## tetragonal NaMgAs (space group #129), under biaxial strain of -1% in the (001) plane
HSE06@PBE results
calculated band-gap energy: 1.77 eV